Simulation summary

compound & symmetry & case & functional & electronic density of states near the Fermi level (within about 0.2 eV) [states/eV per atom] \\
\hline
Cu2Hf & P6/mmm & (10-11)-oriented surface, 11.2 Å film & HLE17 & 0.724 \\